One impact of a neutral 15 eV Ar atom on a-SiO2 surface at a free OH coverage of 1.4 per nm² (incident along the normal, aimed at a point 0.1 Å from the middle of the widest gap between the top atoms, on a line that passes 0.78 Å from O 3.4 Å below the top and 1.48 Å from Si 3.7 Å below the top, slab at 0 K) was studied in r2SCAN molecular dynamics (remark: not checked against measurements; one trajectory, not a mean; a learned potential made the glass), where its exit angle of the reflected Ar (from the normal) equals 16 degrees and its scattering angle of the reflected Ar (from its incident direction) equals 164 degrees.